First-principles data

| formula | functional | remark | Si-Si distance in the transition state (breaking bond) [Å] | magnitude of the transition state's imaginary frequency (rigid slab) [cm-1] | net Bader charge on the adsorbate in the transition state [e] | zero-point correction to the forward barrier [eV] |
|---|---|---|---|---|---|---|
| SiH3SiH* → SiH3* + SiH* reaction on nickel-terminated δ-Ni2Si(100) (axes b < a < c) | rev-vdW-DF2 | - | 3.02 | 94 | 0.34 | 0.04 |
| the reaction Si2Cl6* → 2 SiCl3* on Si-terminated TiSi(210) (axes b < c < a) | rev-vdW-DF2 | DFT didn't follow the whole path | 2.74 | 68 | -1.00 | -0.05 |